r2SCAN+rVV10 gives a Hf atom (bonded to 4 N, and to O of the surface) of intact adsorbed Hf(NEt2)4 on non-crystalline Al₂O₃ carrying 7.2 OH per nm² of surface (adsorbed at a surface density of 0.45 × 10¹⁴ per cm²) (remark: one small patch, and a learned potential made the glass; the surface is metastable, as it has a lower form; at best metastable, as a reacted form is lower) a shortest bond length Hf-N of 2.06 Å, a longest bond length Hf-N of 2.15 Å, a bond length Hf-O (to the surface) of 2.31 Å and a height above the adsorbate-free surface's top heavy atom of 1.7 Å.